Computed values

## Pb₂TeO₅ [C2/m]
GGA-PBE results
hole mass (harmonic mean over directions): 1.424 m_e

## SnGe7Te8 [Cm]
rVV10 results
hole mass (harmonic mean over directions): 1.647 m_e

## CdZnHf₄O₁₀ (cadmium zinc hafnium oxide) [Amm2]
LAK results
remark: doubtful
hole mass (harmonic mean over directions): 2.525 m_e

## Cs2NaBiI6 [Fm-3m], -1.5% biaxial strain in the (111) plane
r²SCAN results
remark: doubtful
hole mass (harmonic mean over directions): 0.977 m_e

## Sc₂InAlN₄ (scandium indium aluminum nitride) [P2/m]
GGA-PBEsol results
remark: doubtful
hole mass (harmonic mean over directions): 0.447 m_e

## InGa₂AlO₆ (indium gallium aluminum oxide) [R3], +3% [0001] uniaxial strain, lateral dimensions fixed
GGA-PBEsol results
remark: doubtful
hole mass (harmonic mean over directions): 1.552 m_e

## Mo₂SeS₃, nanosheet, uniaxial Δa/a_0 = -2.4%, with a the shortest lattice vector
GLLB-SC results
hole mass (harmonic mean over directions): 0.610 m_e

## HfSiC₂ [P3m1], at the lattice parameters of TiSiC₂
r²SCAN results
hole mass (harmonic mean over directions): 1.847 m_e

## K₄HF₃ [P4/mmm]
GGA-PBEsol results
hole mass (harmonic mean over directions): 1.465 m_e
shear modulus (Hill average): 16.28 GPa
Young's modulus (Hill average): 40.80 GPa
elastic constant C11: 48.53 GPa
elastic constant C12: 22.98 GPa

## Mg2CdHg2Te5 [I-4m2]
LDA results
hole mass (harmonic mean over directions): 0.150 m_e

## Sr2HfZrO6 [P21/c]
GGA-PBEsol results
remark: doubtful
hole mass (harmonic mean over directions): 4.257 m_e

## PbAl2HfO6 [Imm2]
GGA-PBE results
hole mass (harmonic mean over directions): 1.296 m_e

## BST50 [Amm2]
GGA-PBE results
remark: doubtful
hole mass (harmonic mean over directions): 1.243 m_e

## Al₂AsSb [R3m]
LDA results
hole mass (harmonic mean over directions): 0.200 m_e

## hafnium germanate [P4/nbm]
r²SCAN results
remark: doubtful
hole mass (harmonic mean over directions): 2.047 m_e

## alpha-cristobalite gallium phosphate, -1.6% strain applied along the [010] axis
LDA results
hole mass (harmonic mean over directions): 3.517 m_e

## BaSnO3 [I4/m]
r²SCAN results
remark: doubtful
hole mass (harmonic mean over directions): 7.071 m_e

## CsLuC₂O₆ [C2/c], 10 GPa
PBE+D3(BJ) results
remark: doubtful
hole mass (harmonic mean over directions): 2.951 m_e

## PbAl2TiO6 [P4/mmm]
LDA results
remark: doubtful
hole mass (harmonic mean over directions): 0.391 m_e

## thortveitite (scandium disilicate) [C2/m]
GGA-PBEsol results
remark: doubtful
hole mass (harmonic mean over directions): 3.147 m_e

## potassium hexabromoselenate [Fm3̄m], -1% strain applied along the [111] axis
r²SCAN results
remark: doubtful
hole mass (harmonic mean over directions): 1.065 m_e

## NaZnHCl2 [Pmmm]
GGA-PBEsol results
hole mass (harmonic mean over directions): 1.183 m_e

## InAlO3 [R32]
GGA-PBE results
remark: doubtful
hole mass (harmonic mean over directions): 1.818 m_e

## Hf₂TiVO₈ (hafnium titanium vanadium oxide) [Cm]
r²SCAN results
remark: doubtful
hole mass (harmonic mean over directions): 4.468 m_e